DFT results

| Compound | Space group | System | Theory | Remark | Result |
|---|---|---|---|---|---|
| TiCoNiGa (110) | F-43m, no. 216 | thickness t = 8.2 Å | DFT (r2SCAN) | doubtful: it includes the strain energy of another functional's geometry | surface energy 2.2 J/m² |
| LaAuO (101) | P4/nmm, no. 129 | thickness t = 10.6 Å | r²SCAN+D3(BJ)-ATM | - | surface energy 0.8 J/m² |
| MgSc2Zn (110) | P4/mmm, no. 123 | thickness t = 9.4 Å | hybrid DFT (HSE06) | doubtful: it includes the strain energy of another functional's geometry | surface energy 1.3 J/m² |
| InGa2Al2N5 | Imm2 | neutral Ga vacancy, 30-atom cell | r²SCAN+rVV10 | - | total spin moment per cell 3 Bohr magnetons; maximum spin magnetic moment on a single atom 0.588 Bohr magnetons |